First-principles data

| Formula | Space group | Method | Total magnetic moment per atom [μB per atom] |
|---|---|---|---|
| chromium gallium fluoride (CrGaF6) | R-3 | vdW-DF2 | 0.4 |